- Si/Si0.3125Ge0.59375Sn0.09375 interface on a (001) Ge substrate: HSE06 + SOC conduction band offset of the second layer with respect to the first layer 0.770 eV, valence band offset of the first layer with respect to the second layer -0.401 eV, theoretical band gap of the first layer 0.469 eV, theoretical band gap of the second layer 0.838 eV
- film of tetragonal Hf5Te4 (100) on tetragonal MgGeP2 (100): r2SCAN+rVV10 (remark: this method failed a lab check: work of separation) work per unit area to separate the interface into two free surfaces 1.19 J/m²
- Pnma GdScO3(001) on P4mm BaTiO3(110): r2SCAN+rVV10 with HSE06 band edges (remark: 4f levels left out) valence band offset of the film with respect to the substrate 0.404 eV, conduction band offset of the film with respect to the substrate 3.40 eV
- R-3 MgTiO3(0001) on P63/mmc Li3As(0001): r2SCAN+rVV10 work per unit area to separate the interface into two free surfaces 1.42 J/m², minimum atom–atom distance between film and substrate 1.94 Å, interface dipole Δ -0.644 eV
- Tc on a-HfSiO4: r2SCAN with HSE06 band edges (remark: a learned potential made the glass; doubtful) hole injection barrier 4.52 eV
- film of monoclinic TiS3 (001) on tetragonal GeO2 (110): r2SCAN+rVV10 work per unit area to separate the interface into two free surfaces 0.292 J/m², minimum atom–atom distance between film and substrate 2.99 Å, interface dipole Δ -0.156 eV
- film of hexagonal Ti (10-11) on tetragonal AgAuF4 (100): r2SCAN+rVV10 (remark: this method failed a lab check: work of separation) work per unit area to separate the interface into two free surfaces 6.54 J/m²
- film of orthorhombic SrZrO3 (001) on orthorhombic PbZrO3 (100), coincidence cell 3: r2SCAN+rVV10 work per unit area to separate the interface into two free surfaces 1.35 J/m², minimum atom–atom distance between film and substrate 2.02 Å, interface dipole Δ 0.293 eV
- film of orthorhombic Co2Si (101) on hexagonal Si3N4 (10-10): r2SCAN+rVV10 (remark: this method failed a lab check: work of separation) work per unit area to separate the interface into two free surfaces 2.89 J/m²
- RuAl (110)/corundum-type Al2O3 (01−12): r2SCAN+rVV10 with HSE06 band edges electron injection barrier 4.08 eV
- ML WS2/CuZn (110) interface: r2SCAN+rVV10 unrelaxed work of adhesion 0.503 J/m², interface distance d 2.60 Å, contact work function 4.74 eV, vacuum level shift on adding the 2D layer -0.335 eV
- film of cubic Ag (110) on tetragonal BaTiO3 (110), coincidence cell 2: r2SCAN+rVV10 minimum atom–atom distance between film and substrate 2.32 Å, interface dipole Δ 0.565 eV
- film of hexagonal ZrNi3 (10-11) on tetragonal Ca4Sb2O (001): r2SCAN+rVV10 minimum atom–atom distance between film and substrate 2.49 Å, interface dipole Δ 1.37 eV
- Lu5Ga3 (P63/mcm), (11-22) slab: r²SCAN work function 3.31 eV
- Au (111)/CaF2 (110): r2SCAN+rVV10 with HSE06 band edges electron injection barrier 5.59 eV
- P63/mmc PtSb(10-10) on Pa-3 CuS2(100): r2SCAN+rVV10 work per unit area to separate the interface into two free surfaces 0.526 J/m², minimum atom–atom distance between film and substrate 2.81 Å, contact potential difference Φ(film) − Φ(substrate) -0.707 eV
- film of cubic ScAs (100) on hexagonal Ti5Si3 (10-10): r2SCAN+rVV10 work per unit area to separate the interface into two free surfaces 2.57 J/m², minimum atom–atom distance between film and substrate 2.55 Å, contact potential difference Φ(film) − Φ(substrate) 0.661 eV
- trigonal Hf2N2S (0001)/hexagonal Na3Sb (0001): r2SCAN+rVV10 with HSE06 band edges valence band offset of the film with respect to the substrate -1.73 eV, conduction band offset of the film with respect to the substrate -0.866 eV
- film of tetragonal ZrH2 (101) on tetragonal AgAlTe2 (110): r2SCAN+rVV10 (remark: this method failed a lab check: work of separation) work per unit area to separate the interface into two free surfaces 0.991 J/m²
- BiOCl/Sb2Te3 heterobilayer: r2SCAN+rVV10 with HSE06 band edges (remark: this method failed a lab check: barrier for holes) valence band offset of the bottom layer with respect to the top layer 3.00 eV
- cubic Ag (111) contact to orthorhombic BaZnF4 (110), coincidence cell 3: r2SCAN+rVV10 with HSE06 band edges (remark: this method failed a lab check: a barrier's change between two metals on one substrate) electron injection barrier 3.07 eV, hole injection barrier 4.09 eV
- PtGe contact to CdS (0001): r2SCAN with HSE06 band edges (remark: this method failed a lab check: a barrier's change between two contacts on one III–V crystal; this method failed a lab check: a barrier's change between two nitrides or other such compounds on Si or Ge) electron injection barrier 0.864 eV, hole injection barrier 1.30 eV
- I-42d AgGaS2(101) on F-43m BeTe(110): r2SCAN+rVV10 work per unit area to separate the interface into two free surfaces 0.444 J/m², minimum atom–atom distance between film and substrate 2.03 Å, interface dipole Δ 0.246 eV
- Fm-3m CaO(100) on P4/mmm K2PtCl4(001): r2SCAN+rVV10 work per unit area to separate the interface into two free surfaces 0.255 J/m², minimum atom–atom distance between film and substrate 2.50 Å, interface dipole Δ 1.66 eV